Relaxed structures from a DFT study of the aqueous cleavage of the Si-N bond of Si(NH2)2(OH)-NHSiH3 (a cluster model of silicon nitride) by F⁻; 4 further explicit waters

They can include metastable forms and fragments. Learned potentials proposed many of the starting structures.

The reactants' complex (1 F, 17 H, 3 N, 5 O and 2 Si atoms, charge -1, singlet), relaxed in B3LYP-D4 in a continuum of water:
28
pbc="F F F"
N 0.874 -1.158 1.444
Si 1.135 -0.702 -0.202
N 0.134 -1.788 -1.109
O 0.67 0.831 -0.557
N 2.814 -0.652 -0.574
Si 3.731 0.636 -1.276
F -1.747 1.52 0.05
O -2.951 -1.508 2.102
O -2.573 -0.931 -0.616
O -2.642 3.754 -0.959
O -1.134 0.641 2.504
H 1.666 -1.117 2.083
H 0.322 -1.995 1.634
H 0.224 -2.783 -0.901
H 0.148 -1.669 -2.123
H -0.265 1.113 -0.35
H 3.344 -1.501 -0.376
H 5.122 0.15 -1.454
H 3.764 1.85 -0.419
H 3.202 1.054 -2.602
H -2.892 -1.417 1.123
H -2.365 -0.782 2.41
H -2.369 0.015 -0.412
H -1.677 -1.314 -0.796
H -2.434 3.722 -1.904
H -2.295 2.897 -0.594
H -0.383 0.067 2.216
H -1.422 1.064 1.658

The products' complex (1 F, 17 H, 3 N, 5 O and 2 Si atoms, charge -1, singlet), relaxed in B3LYP-D4 in a continuum of water:
28
pbc="F F F"
N -2.676 0.877 -0.393
Si -1.146 1.635 -0.11
N -0.782 1.621 1.585
O -0.03 1.003 -1.034
N 0.672 -1.462 0.598
Si 1.8 -2.655 0.044
F -1.292 3.25 -0.386
O -2.096 -1.945 -0.008
O -0.782 -1.029 -2.606
O 2.032 2.13 1.844
O 2.542 1.441 -0.841
H -2.989 0.814 -1.363
H -3.461 1.178 0.186
H -0.842 0.714 2.05
H -1.277 2.305 2.16
H 2.965 0.574 -0.922
H 0.58 -0.613 0.024
H 1.788 -3.784 1.007
H 1.367 -3.13 -1.293
H 3.206 -2.176 -0.084
H -2.367 -0.997 -0.086
H -1.15 -1.891 0.274
H -0.484 -0.25 -2.057
H -1.279 -1.565 -1.963
H 1.054 1.982 1.797
H 2.335 1.896 0.939
H 1.552 1.262 -0.941
H 0.76 -1.186 1.577

An intermediate (1 F, 17 H, 3 N, 5 O and 2 Si atoms, charge -1, singlet), relaxed in B3LYP-D4 in a continuum of water:
28
pbc="F F F"
N -0.5 1.5 0.451
Si 0.035 -0.128 0.859
N 0.776 -1.113 -0.417
O 1.582 0.526 1.42
N -0.377 -0.884 2.384
Si -1.777 -1.812 2.741
F -1.567 -0.729 0.246
O 2.946 2.038 -0.423
O 0.58 2.436 -1.948
O 0.5 -0.15 -2.964
O -2.249 -0.419 -2.372
H -1.508 1.629 0.393
H -0.107 2.237 1.035
H 0.291 -1.99 -0.603
H 1.766 -1.317 -0.283
H 2.186 -0.145 1.767
H 0.276 -0.744 3.152
H -1.647 -2.277 4.153
H -3.061 -1.062 2.658
H -1.933 -3.031 1.901
H 2.22 2.259 -1.046
H 2.49 1.484 0.259
H 0.14 2.105 -1.111
H 0.62 1.627 -2.501
H 0.667 -0.5 -2.027
H 1.07 -0.668 -3.55
H -2.066 -0.533 -1.415
H -1.352 -0.339 -2.758

An intermediate (1 F, 17 H, 3 N, 5 O and 2 Si atoms, charge -1, singlet), relaxed in B3LYP-D4 in a continuum of water:
28
pbc="F F F"
N -1.987 0.059 -1.253
Si -1.551 0.415 0.407
N -1.45 2.027 1.03
O -1.056 -0.88 1.313
N 0.42 0.688 -0.277
Si 0.856 2.088 -1.29
F -3.176 0.246 0.918
O -1.198 -2.608 -1.839
O 2.138 0.568 2.189
O 1.403 -1.804 1.492
O 1.419 -2.105 -1.046
H -2.983 0.136 -1.456
H -1.473 0.497 -2.014
H -2.205 2.356 1.626
H -0.572 2.463 1.297
H -0.106 -1.214 1.354
H 1.006 0.717 0.577
H -0.205 2.308 -2.296
H 1 3.264 -0.407
H 2.14 1.816 -1.979
H -1.537 -1.7 -1.623
H -0.244 -2.546 -1.609
H 1.567 0.855 2.917
H 1.89 -0.406 2.022
H 1.443 -2.574 2.075
H 1.482 -2.075 -0.02
H 2.282 -2.399 -1.368
H 0.699 -0.191 -0.74

An intermediate (1 F, 17 H, 3 N, 5 O and 2 Si atoms, charge -1, singlet), relaxed in B3LYP-D4 in a continuum of water:
28
pbc="F F F"
N 1.452 1.028 1.039
Si 0.056 -0.414 0.448
N -1.025 0.28 1.655
O 0.046 0.253 -1.032
N 1.245 -1.627 0.864
Si 1.003 -3.329 0.821
F -1.103 -1.67 0.121
O -2.848 1.86 0.152
O -2.274 0.359 -2.197
O -0.269 2.891 -0.96
O 2.318 0.274 -2.322
H 2.286 0.978 0.447
H 1.063 1.964 0.899
H -1.683 -0.379 2.069
H -0.633 0.854 2.399
H -1.359 0.242 -1.763
H 2.175 -1.332 1.149
H 2.284 -3.964 1.243
H 0.675 -3.869 -0.527
H -0.05 -3.818 1.751
H -2.215 1.345 0.723
H 1.769 0.97 2.011
H -2.673 -0.523 -2.19
H 1.436 0.269 -1.824
H -1.161 2.914 -0.569
H -0.099 1.903 -1.023
H 2.392 1.168 -2.684
H -2.811 1.374 -0.701

An intermediate (1 F, 17 H, 3 N, 5 O and 2 Si atoms, charge -1, singlet), relaxed in B3LYP-D4 in a continuum of water:
28
pbc="F F F"
N -1.592 -1.853 -1.621
Si -0.511 -0.537 -1.385
N -1.243 -0.451 0.549
O -0.705 1.038 -1.565
N 1.112 -0.991 -0.548
Si 1.344 -2.705 -0.069
F 0.256 -0.875 -2.895
O -0.347 2.536 2.36
O -2.033 2.632 0.067
O 1.506 2.357 -0.72
O 1.302 0.716 1.467
H -1.677 -2.291 -2.533
H -2.387 -2.055 -1.023
H -1.45 -1.344 1.003
H -0.566 0.043 1.148
H -2.106 0.098 0.558
H 1.858 -0.732 -1.206
H 0.283 -3.045 0.899
H 2.677 -2.808 0.567
H 1.279 -3.553 -1.275
H 0.333 1.848 2.047
H 0.145 3.368 2.422
H -1.473 2.645 0.873
H -1.542 2.016 -0.56
H 1.59 1.859 0.132
H 0.699 1.928 -1.119
H 1.988 0.486 2.109
H 1.26 -0.331 0.318
